First-principles data

Na$_{2}$Zn [#140] by optB88-vdW => single-crystal elastic constant C33 50.18 GPa, single-crystal elastic constant C44 11.57 GPa, ν$_{VRH}$ 0.258, longitudinal wave velocity of the polycrystalline aggregate 3.964 km/s, transverse elastic wave velocity in the polycrystal 2.263 km/s, Debye temperature from elastic wave velocities 255.3 K
Pb$_{3}$SnTe$_{4}$ [#221] by PET-OMAD-S (machine-learned potential) => volume per atom 32.9 Å3/atom